Simulation summary

We ran r2SCAN on Sc substituting for Y (next to 3 As and 3 Te) in Y3AsTe2 in P-3m1 (1 in 12) and found that its electronic density of states near the Fermi level (within about 0.4 eV) is 0.491 states/eV per atom. We ran PBEsol on a neutral Cu-on-Ag antisite (site 1 of 3) in Ag3 Cu1 In8 in #89 (24 atoms/cell) and found that its electronic density of states near the Fermi level (within about 0.4 eV) is 0.376 states/eV per atom. We ran EV93 on neutral H in an interstitial position in Ag2 In9 Sr3 in #12 (28 atoms/cell) and found that its electronic density of states near the Fermi level (within about 0.4 eV) is 0.292 states/eV per atom. When a Mn-on-Co substitution in Al4 Co2 Cu1 Ru1 in #12 (substituted fraction x = 1/8) is calculated with r2SCAN, the electronic density of states near the Fermi level (within about 0.4 eV) is 0.399 states/eV per atom. When a Te-on-P substitution in Al1 Ba1 O8 P2 in #164 (25% Te doping) is calculated with PBEsol, the electronic density of states near the Fermi level (within about 0.4 eV) is 0.379 states/eV per atom. When a substitutional Pd impurity (site 1 of 2) in Cu in #12 (substituted fraction x = 1/27) is calculated with WC, the electronic density of states near the Fermi level (within about 0.4 eV) is 0.266 states/eV per atom. When a neutral missing Rh atom (site 1 of 2) in Al5 Pd1 Rh4 in #123 (40 atoms/cell) is calculated with PBEsol, the electronic density of states near the Fermi level (within about 0.4 eV) is 0.316 states/eV per atom. We ran PBEsol on a Hf-on-Ti substitution in Ca1 Sb2 Ti1 in #166 (25% Hf doping) and found that its electronic density of states near the Fermi level (within about 0.4 eV) is 0.441 states/eV per atom. We ran r2SCAN+SOC on a neutral missing Ru atom in B2 Ni1 Ru2 in #127 (40 atoms/cell) and found that its electronic density of states near the Fermi level (within about 0.4 eV) is 0.603 states/eV per atom. We ran AM05 on C8 Ge4 Hf15 Ti1 Zn4 in #156 and found that its electronic density of states near the Fermi level (within about 0.4 eV) is 0.447 states/eV per atom. When Ir3 Si1 in #140 is calculated with PBEsol, the electronic density of states near the Fermi level (within about 0.4 eV) is 0.580 states/eV per atom. When Al4 Au1 Ba2 Pd1 in #38 is calculated with MS0, the electronic density of states near the Fermi level (within about 0.4 eV) is 0.479 states/eV per atom. When a Ti-on-vanadium substitution (8-fold site) in B2 C1 V5 in #140 (10% Ti doping) is calculated with HSE06, the electronic density of states near the Fermi level (within about 0.4 eV) is 0.359 states/eV per atom. When ordered CoAl0.75Ga1.25 in #215 is calculated with SCAN, the electronic density of states near the Fermi level (within about 0.4 eV) is 0.593 states/eV per atom. We ran TM on a Ta-on-Nb substitution in a sheet of As1 Nb1 Se5 (substituted fraction x = 1/4) and found that its electronic density of states near the Fermi level (within about 0.4 eV) is 0.344 states/eV per atom. When N7 P1 Ti5 Zr3 in #5 (large pair separation) is calculated with OFR2, the electronic density of states near the Fermi level (within about 0.4 eV) is 0.431 states/eV per atom.